Hg5S2Se2Te (R3m) | PET-OMat-S+D3(BJ) (machine-learned potential) (remark: without LO-TO splitting) | highest Γ-point phonon frequency: 259 1/cm
rhombohedral TlGaPAs (R3m, no. 160) | PET-OMAD-S (machine-learned potential) | enthalpy of formation: -0.05 eV per atom
tetragonal SnSiTe (P4/nmm, no. 129), +1.6% (001) biaxial strain | r²SCAN+rVV10 | atomic volume: 25.4 Å3/atom
monoclinic Si2GeSb4 (P21/m, no. 11) | DFT-PBEsol (remark: doubtful: it includes the strain energy of another functional's geometry) | enthalpy of formation: 0.35 eV per atom
orthorhombic Ru2GeSi (Pmc21, no. 26) | MACE-MPA-0 (machine-learned potential) (remark: without LO-TO splitting) | highest Γ-point phonon frequency: 346 1/cm
trigonal Al2AsSb (P3m1, no. 156), uniaxial strain ∥ [1-100]: +3% | DFT-PBE | atomic volume: 27.2 Å3/atom
hexagonal intermetallic Ag2Hg (P6/mmm, no. 191), in the unit cell of Ag2Bi | PBE+D3(BJ) (remark: without LO-TO splitting) | highest Γ-point phonon frequency: 123 1/cm
rhombohedral magnesium cadmium hafnium oxide MgCdHf2O6 (R3, no. 146) | DFT-PBEsol | unit-cell parameter a: 5.402 Å | unit-cell parameter c: 14.35 Å | theoretical density: 8.098 g/cm^3 | mean nearest-neighbour distance: 2.054 Å | shortest center-to-vertex distance in the Hf coordination polyhedron: 2.026 Å | longest Hf–neighbour distance in the first coordination sphere: 2.145 Å